DFT results

Crystal  System  Method  Result  experiment
cuprite cuprous oxide  under uniaxial strain of +0.75% in the [111] direction  r²SCAN  cell parameter a 4.246 Å; mass per unit volume 6.207 g/cm^3; mean nearest-neighbour distance 1.839 Å; shortest Cu–neighbor distance in the first coordination shell 1.838 Å; maximum distance from Cu to its first-shell neighbors 1.840 Å; average Poisson strain -0.358 %  unstrained Cu2O (cubic, Pn-3m): a = 4.26 Å; unstrained Cu2O (cuprite, Pn-3m): density = 6.1047 g/cm³ (299 K, X-ray density)
fct CoPt  under uniaxial strain of +2.4% in the [110] direction  MEAM (force field)  lowest ω_opt(Γ) (< 0 if imaginary) 167.6 cm^-1  -